DFT results

La-Fe compound LaFe in R-3m, rhombohedral by WC => density of states within about 0.2 eV of the Fermi energy 0.993 states/eV per atom, ⟨vF⟩ 2.745 10⁵ m/s, spin polarization near the Fermi level -1.97 %, largest on-site spin moment 1.219 μ_B
Pd-Cu compound Pd₇Cu₅, (100)-oriented slab, ~7 Å slab cut parallel to {10-10} of the hexagonal parent structure, with Li occupying the outermost Cu sites by HSE06 => calculated electronic band gap 0.00 eV